{"formula": "near-interfacial H_i defect in an a-HfO2/a-InGa3Zn2O8 stack", "case": "on the a-HfO2 side, 3.8 Å from interface 2, bonds: 1 O at charge +1, 3 Hf at charge -1", "xc": "r2SCAN", "remark": "one site in one model; shallow levels aren't counted", "stable charge across the gap of amorphous InGa3Zn2O8 [e]": 1}